Simulation summary

Crystal  Functional  Result
W(110) [Im-3m]/cubic BP(110)  r²SCAN+rVV10  minimum interfacial distance 2.22 Å; interface dipole (ID) -0.0893 eV
tetragonal Mo$_2$N(001)/cubic TmNiSb(100), fit 3  r²SCAN+rVV10  minimum interfacial distance 2.34 Å; interface dipole (ID) 0.0303 eV
Fm-3m TiN(100) on Fm-3m BaF2(111), fit 3  r²SCAN+rVV10  minimum interfacial distance 2.04 Å; interface dipole (ID) 1.30 eV
I4/mcm W5Si3(110) on P3221 SiO2(10-11), fit 2  r²SCAN+rVV10  minimum interfacial distance 1.85 Å
Fm-3m Au(111) on P21/m Zn3Mo2O9(001)  r²SCAN+rVV10  minimum interfacial distance 2.44 Å; interface dipole (ID) 0.490 eV
monoclinic MoO$_2$(10-1)/rhombohedral Ga$_2$O$_3$(01-12)  r²SCAN+rVV10  minimum interfacial distance 1.87 Å; interface dipole (ID) 2.40 eV
hexagonal YGa$_2$(11-20)/tetragonal Ba$_2$SnO$_4$(001)  r²SCAN+rVV10  minimum interfacial distance 2.16 Å; interface dipole (ID) 2.64 eV
tetragonal TiAl(001)/hexagonal TlInS$_2$(0001)  r²SCAN+rVV10  minimum interfacial distance 2.75 Å; interface dipole (ID) 1.22 eV
cubic Pd$_3$Sn(100)/cubic KZnF$_3$(100)  r²SCAN+rVV10  minimum interfacial distance 2.40 Å; interface dipole (ID) -0.493 eV
cubic ZrRu(100)/tetragonal WO$_3$(001)  r²SCAN+rVV10  minimum interfacial distance 2.02 Å; interface dipole (ID) -1.88 eV
cubic VIr$_3$(110)/orthorhombic GdScO$_3$(100)  r²SCAN+rVV10  minimum interfacial distance 1.81 Å; interface dipole (ID) 0.738 eV
cubic TmTl(110)/trigonal SrZn$_2$As$_2$(0001)  r²SCAN+rVV10  minimum interfacial distance 2.67 Å; interface dipole (ID) -0.430 eV